Simulation summary

ordered Ge0.2Si0.8 (#166) was studied in HSE06, where its calculated direct band gap equals 1.950 eV.
ordered CaAs0.5P3.5 (#1) was studied in evGW0@r2SCAN, where its calculated direct band gap equals 1.674 eV.
Within evGW0@r2SCAN, tetragonal barium peroxide (#139) ((110) plane strained biaxially by -4.5%) is found to have a calculated direct band gap of 4.086 eV.
Within PBEsol+D3, BiSSbTe2 (#8) is found to have a calculated direct band gap of 0.370 eV.